hexagonal CoCu in No. 187, ε<sub>biax</sub> = -1.6% in the (11-20) plane | DFT (r2SCAN) | density of states within about 0.2 eV of the Fermi level: 0.597 states/eV per atom | mean Fermi velocity: 4.838 10⁵ m/s | spin polarisation near the Fermi level: -54.21 % | largest spin moment on one atom: 1.924 μB
tetragonal NbAl<sub>2</sub> in No. 139, 9 GPa | DFT (r2SCAN) | density of states within about 0.2 eV of the Fermi level: 0.564 states/eV per atom | mean Fermi velocity: 5.576 10⁵ m/s
hexagonal TiCuSb in No. 194 | DFT (PBE) | density of states within about 0.2 eV of the Fermi level: 1.183 states/eV per atom
monoclinic IrCo<sub>2</sub> in No. 15, ε<sub>biax</sub> = -2.25% in the (001) plane | DFT (PBEsol) | density of states within about 0.2 eV of the Fermi level: 1.462 states/eV per atom | spin polarisation near the Fermi level: 7.80 % | largest spin moment on one atom: 1.422 μB
C54 TiSi<sub>2</sub> in No. 70 | vdW-DF-C09 | density of states within about 0.2 eV of the Fermi level: 0.368 states/eV per atom
HfWCSi in R3m, -3% biaxial strain in the (0001) plane | DFT (PBEsol) | density of states within about 0.2 eV of the Fermi level: 0.613 states/eV per atom | mean Fermi velocity: 4.156 10⁵ m/s | energy relative to the unstrained cell: 18.10 meV/atom | mean in-plane stress, positive in tension: -6.757 GPa
orthorhombic PdSn<sub>4</sub> in No. 68, same cell size and shape as AuSn<sub>4</sub> | PBE+rVV10L (remark: doubtful) | density of states within about 0.2 eV of the Fermi level: 0.457 states/eV per atom
cubic AgZn in No. 221, same cell size and shape as MnZn | DFT (PBE) | density of states within about 0.2 eV of the Fermi level: 0.227 states/eV per atom | mean Fermi velocity: 14.60 10⁵ m/s | shear modulus (Hill average): 41.50 GPa | Young's modulus (Hill average): 115.9 GPa | elastic constant C11: 199.5 GPa | elastic constant C12: 180.4 GPa
CaBe2Ge2-type SrPt<sub>2</sub>As<sub>2</sub>, (100) in-plane biaxial strain of -2.4%, no out-of-plane cell relaxation | DFT (PBEsol) | density of states within about 0.2 eV of the Fermi level: 0.546 states/eV per atom | mean in-plane stress, positive in tension: -7.296 GPa
cubic NiGe in No. 216 | LAK | density of states within about 0.2 eV of the Fermi level: 0.504 states/eV per atom | mean Fermi velocity: 8.231 10⁵ m/s
rhombohedral FePdSi<sub>4</sub> in No. 166 | r²SCAN+rVV10 | density of states within about 0.2 eV of the Fermi level: 0.300 states/eV per atom
rhombohedral MoNbCN in No. 160 | DFT (PBE) | density of states within about 0.2 eV of the Fermi level: 0.388 states/eV per atom | mean Fermi velocity: 5.236 10⁵ m/s
cubic ZrSe<sub>2</sub> in No. 225 | revPBE (remark: doubtful) | density of states within about 0.2 eV of the Fermi level: 0.447 states/eV per atom
tetragonal Ba<sub>2</sub>BiTaO<sub>6</sub> in No. 123, same cell size and shape as Sr<sub>2</sub>BiTaO<sub>6</sub> | DFT (PBE) | density of states within about 0.2 eV of the Fermi level: 0.095 states/eV per atom
orthorhombic HfTiSi<sub>4</sub> in No. 38, ε<sub>biax</sub> = -3.6% in the (010) plane | DFT (r2SCAN) | density of states within about 0.2 eV of the Fermi level: 0.242 states/eV per atom
cubic RuFeNiAl in No. 216, +1.6% strain along [111], no Poisson relaxation | DFT (PBE) | density of states within about 0.2 eV of the Fermi level: 0.804 states/eV per atom | mean Fermi velocity: 2.362 10⁵ m/s | spin polarisation near the Fermi level: -63.60 % | largest spin moment on one atom: 2.940 μB | energy relative to the unstrained cell: 3.163 meV/atom | uniaxial stress, positive in tension: 5.192 GPa